Computed values

The N-N pair (N_O–N_O) in monoclinic ZrO2 in P21/c (charge -1, spin 1/2, on the O site with 4 Zr at a mean 2.21 Å and the O site with 4 Zr at a mean 2.21 Å, about Ci symmetry, nucleus: Zr with 5 O at 2.07 to 2.30 Å and 2 N at 2.12 to 2.26 Å, 2.12 Å from the atom with the most spin, mean of 2 alike) was studied in r2SCAN on HSE06 geometries (remark: this charge is never the stable one; the isotropic part lacks core polarization; in a test radical the isotropic part was over 25% off the all-electron value), where its anisotropic component (A∥ − A_iso)/2 of the ⁹¹Zr hyperfine tensor equals -3.16 MHz.